First-principles data

[r2SCAN] CaCu4Zn5In2 (space group P4/mbm), (201) surface: work function φ = 3.67 eV